Computed values

## D019 InTi3 in P63/mmc, W_Ti defect, 1 out of 18
HISS results
electronic DOS in a window of about ±0.4 eV centered on the Fermi energy: 0.647 states/eV per atom

## Al6Rh2CoRu3 in Cmmm, Ni_Co defect, 1 out of 4
DFT-PBEsol results
remark: doubtful: it relaxed to a cell whose proportions differ from the given one's by over 8%
substitutional energy: -0.32 eV